Simulation summary

Within DFT-HSE06, Al5P2AsBi2 (space group C2) is found to have an atomic volume of 24.9 Å³/atom. Sc2TiAlO (space group P4/mmm) was studied in SevenNet-0 (machine-learned potential) (remark: doubtful: it relaxed to a cell whose proportions differ from the given one's by over 8%), where its bulk modulus K equals 95 GPa.